Calculated properties

CuPd2Rh (R3m) by DFT (r2SCAN) => average Bader charge of Rh 0.05 e, average Bader charge of Pd -0.13 e, average Bader charge of Cu 0.21 e
Heusler Au2ZrIn (Fm-3m) by DFT (r2SCAN) => average Bader charge of Au -1.13 e, average Bader charge of Zr 1.74 e, average Bader charge of In 0.52 e
As3Ga3Ti10 (P-62m) by DFT (r2SCAN) => average Bader charge of Ti 1.07 e, average Bader charge of Ga -1.72 e, average Bader charge of As -1.86 e
AlGa3V4 (Pm) by DFT (r2SCAN) => average Bader charge of V 0.47 e, average Bader charge of Ga -0.74 e, average Bader charge of Al 0.33 e
La3P4Rh4 (Immm) by DFT (r2SCAN) => average Bader charge of La 1.59 e, average Bader charge of Rh -0.50 e, average Bader charge of P -0.69 e
Ca5YAu6 (Immm) by DFT (r2SCAN) => average Bader charge of Ca 1.39 e, average Bader charge of Y 1.73 e, average Bader charge of Au -1.44 e
AlBa2SbSe5 (Cmc21) by r²SCAN+rVV10 => average Bader charge of Ba 1.45 e, average Bader charge of Al 2.18 e, average Bader charge of Sb 1.06 e, average Bader charge of Se -1.23 e
CaCuSn (P-6m2) by DFT (r2SCAN) => average Bader charge of Ca 1.38 e, average Bader charge of Cu -0.51 e, average Bader charge of Sn -0.87 e
K3LuO8P2 (P21/m) by DFT (r2SCAN) => average Bader charge of K 0.87 e, average Bader charge of Lu 2.30 e, average Bader charge of P 3.86 e, average Bader charge of O -1.58 e
CrO8V3Zn2 (R-3) by r²SCAN+U => average Bader charge of Zn 1.34 e, average Bader charge of Cr 1.85 e, average Bader charge of V 1.93 e, average Bader charge of O -1.29 e
Ni3O24P6Sn2V (R3) by r²SCAN+U => average Bader charge of Ni 1.45 e, average Bader charge of Sn 2.67 e, average Bader charge of V 2.28 e, average Bader charge of P 3.89 e, average Bader charge of O -1.47 e
Sr2PdPtBi4 (Amm2) by r²SCAN+rVV10 => average Bader charge of Sr 1.43 e, average Bader charge of Pd -0.71 e, average Bader charge of Pt -1.07 e, average Bader charge of Bi -0.27 e
BaSrMgS3 (Pnma) by r²SCAN+rVV10 => average Bader charge of Ba 1.45 e, average Bader charge of Sr 1.55 e, average Bader charge of Mg 1.66 e, average Bader charge of S -1.55 e
Cl6Fr2GaK (Fm-3m) by r²SCAN+rVV10 => average Bader charge of Fr 0.89 e, average Bader charge of K 0.84 e, average Bader charge of Ga 1.72 e, average Bader charge of Cl -0.72 e
F8La2Ra (C2/m) by DFT (r2SCAN) => average Bader charge of Ra 1.79 e, average Bader charge of La 2.37 e, average Bader charge of F -0.82 e
BaNa2S2 (P-3m1) by r²SCAN+rVV10 => average Bader charge of Na 0.83 e, average Bader charge of Ba 1.45 e, average Bader charge of S -1.55 e